First-principles data

When RbV4O8 in C2/m (start: HSE06) is calculated with G0W0 from HSE06, the G₀W₀(HSE06) fundamental gap is 1.53 eV, the smallest same-spin direct gap from G0W0 on top of HSE06 is 1.64 eV, the CBM spin splitting ΔE_CBM (G₀W₀/HSE06) is 0.62 eV and the VBM spin splitting (G0W0, HSE06 starting point) is 2.60 eV.

When brunogeierite (iron orthogermanate) (start: HSE06) is calculated with G0W0 from HSE06, the G₀W₀(HSE06) fundamental gap is 2.55 eV, the smallest same-spin direct gap from G0W0 on top of HSE06 is 2.57 eV, the CBM spin splitting ΔE_CBM (G₀W₀/HSE06) is 0.00 eV and the VBM spin splitting (G0W0, HSE06 starting point) is 0.00 eV. Measurements on it find an optical gap of 2.3 eV (spinel, single crystal, approximate, optical absorption edge).